{"formula": "Zr₁₃V₂Ni₁₂Al₃", "sg": "Pm", "case": "far pair", "xc": "PBEsol", "closest separation of the V atom pair [Å]": 5.651}